crystal; space group; functional; shear modulus [GPa]; Young's modulus of elasticity [GPa]; Poisson coefficient; volumetric mass density [g/cm3]; bulk modulus of elasticity [GPa]; universal elastic anisotropy index
ordered NiIn0.5Al0.5; P4/mmm, no. 123; r2SCAN; 62.3; 165; 0.32; 8.01; 152; 0.90